We ran r²SCAN on an added Sb atom in a-Ti37Al27C36 (initially placed in the largest voids and relaxed, averaged over sites) (remark: a learned potential made the glass) and found that its m_Sb at the local minimum is 0 Bohr magnetons and its nearest-neighbor distance of Sb in the relaxed structure is 2.66 Å. We ran r²SCAN on diffusion of interstitial Sb in AlTi2N (#194) and found that its m_Sb, lowest-energy state is 0 Bohr magnetons, its relaxation volume in the lowest-energy state is 15.1 Å3, its d_min(Sb-Ti) in the lowest-energy configuration is 2.81 Å and its d_min(Sb-Al) in the lowest-energy configuration is 3.06 Å.